ordered HgTe₀.₅S₀.₅ in #115 | LDA | HgTe–HgS mixing energy (F4̄3m endmembers as reference) 31.90 meV atom⁻¹